First-principles data

| compound | method | closest O(ads)–Al(surf) contact [Å] | closest O(ads)–Ru(surf) contact [Å] | internal C-H bond length of the adsorbate [Å] | internal C-O bond length of the adsorbate [Å] |
|---|---|---|---|---|---|
| CH₃O adsorbate on the Al/Ru-terminated RuAl(110) facet | rev-vdW-DF2 | 1.97 | 2.34 | 1.10 | 1.45 |